monoclinic Ra2GeF8 (space group C2/m, #12) by r2SCAN + spin-orbit coupling => SOC-induced valence-band spin splitting 0.00 meV, valence-band linear Rashba/Dresselhaus spin-splitting coefficient 0.00 eV Å, spin-orbit-induced spin splitting in the conduction band 0.00 meV, spin-splitting strength α in the conduction band 0.00 eV Å
hexagonal Pu3GeC (space group P63/mmc, #194) by r²SCAN => ε1 at 633 nm 6.6, optical dielectric constant (imaginary part, 633 nm) 18
cubic Rb2MnPdBr6 (space group Fm-3m, #225) by r2SCAN+U+rVV10 => Mn local moment 4.34 μ_B, Pd local moment -1.05 μ_B, Br local moment -0.07 μ_B
monoclinic HfO2 (space group C2/m, #12) by r²SCAN => calculated lowest direct bandgap including spin-orbit interaction 5.73 eV; vs lab value: HfO2 (phase not stated): smallest direct gap = 5.9 eV